DFT results

When monoclinic WNb2O8 (Cm) is calculated with GGA-PBEsol, the mean bond length between the Nb site and its 2 nearest neighbours is 1.853 angstrom.